Calculated properties

Sb_Ru in Ru(10-11) (site depth 0.3 Å); rev-vdW-DF2; perpendicular height of antimony measured from the outermost atoms of the clean surface 0.32 Å; shift of Sb from its lattice site 0.62 Å; shortest d(Sb–Ru) 2.66 Å; atoms-in-molecules (AIM) charge of antimony 0.23 e; greatest distance moved by a host atom 0.10 Å
Sb in place of one Co atom 3.8 Å below the Co/Si-terminated CoSi2(110) surface; rev-vdW-DF2; perpendicular height of antimony measured from the outermost atoms of the clean surface -3.51 Å; shift of Sb from its lattice site 0.28 Å; shortest d(Sb–Si) 2.66 Å; atoms-in-molecules (AIM) charge of antimony -0.33 e; greatest distance moved by a host atom 0.66 Å